HfO$_2$, PKA on the Hf sublattice, monoclinic (baddeleyite), β = 99° with a < b < c, 7-coordinated by O, N = 192, T = 0 K, recoil direction d = [-0.6 -0.44 1], 25° from the direction to a bonded neighbour, 0.9 Å miss distance from the O atom 2.0 Å ahead, one trajectory, recoil energy 17.2 eV by r2SCAN molecular dynamics (remark: may be off, as a trajectory didn't conserve energy well) => PKA displacement at t = 94.81 fs 1.49 angstrom, PKA displacement at t = 139.81 fs 1.07 angstrom, PKA displacement at t = 207.31 fs 0.18 angstrom, PKA displacement at t = 308.55 fs 0.25 angstrom, PKA displacement at t = 462.3 fs 0.40 angstrom
WS$_2$, PKA on the W sublattice, 2H polytype, bonded to 6 S, 150-atom supercell at 0 K, r2SCAN+rVV10 lattice, recoil along [-1 0.73 0.27 -0.02], 55° off a bond direction, passing 0.8 Å from the W atom 3.1 Å ahead, single trajectory at 51.4 eV recoil by r2SCAN molecular dynamics => PKA displacement at t = 9.08 fs 0.66 angstrom, PKA displacement at t = 12.33 fs 0.88 angstrom, PKA displacement at t = 19.21 fs 1.32 angstrom, PKA displacement at t = 29.59 fs 1.86 angstrom, PKA displacement at t = 43.06 fs 2.26 angstrom, PKA displacement at t = 64.42 fs 2.61 angstrom
SiO$_2$, PKA on the Si sublattice, alpha-quartz lattice, 180-atom simulation box at 0 K, single 35.7 eV recoil event along [0.27 -1 0.73 -0.64] from a site 4-fold coordinated by O, 49° off head-on with a bonded neighbor, O atom 3.3 Å along and 1.2 Å off the launch line by r2SCAN molecular dynamics => PKA displacement at t = 3.59 fs 0.55 angstrom, PKA displacement at t = 5.07 fs 0.75 angstrom, PKA displacement at t = 7.4 fs 1.06 angstrom, PKA displacement at t = 10.76 fs 1.48 angstrom, PKA displacement at t = 16.24 fs 2.10 angstrom, PKA displacement at t = 24.93 fs 2.88 angstrom
MoS$_2$, PKA on the Mo sublattice, 2H polytype, bonded to 6 S, 150-atom supercell at 0 K, r2SCAN+rVV10 lattice, recoil along [-1 0.73 0.27 -0.02], 55° off a bond direction, passing 0.8 Å from the Mo atom 3.1 Å ahead, single trajectory at 42.8 eV recoil by r2SCAN molecular dynamics => PKA displacement at t = 6.13 fs 0.56 angstrom, PKA displacement at t = 10 fs 0.89 angstrom, PKA displacement at t = 14.1 fs 1.23 angstrom, PKA displacement at t = 20.09 fs 1.67 angstrom, PKA displacement at t = 29.91 fs 2.19 angstrom, PKA displacement at t = 46.35 fs 2.67 angstrom
Si$_2$N$_2$O, PKA on the N sublattice, sinoite lattice with c < b < a, 3-fold Si-coordinated site, cell size 200 atoms, temperature 0 K, [0.71 -0.33 1] knock-on, 32° off the vector to a bonded neighbour, Si atom 1.4 Å ahead with a lateral offset of 0.9 Å, one simulation with 29.7 eV transferred to the struck atom by r2SCAN molecular dynamics => PKA displacement at t = 2.78 fs 0.54 angstrom, PKA displacement at t = 3.93 fs 0.73 angstrom, PKA displacement at t = 5.16 fs 0.90 angstrom, PKA displacement at t = 8.13 fs 1.24 angstrom, PKA displacement at t = 12.14 fs 1.67 angstrom, PKA displacement at t = 17.37 fs 2.22 angstrom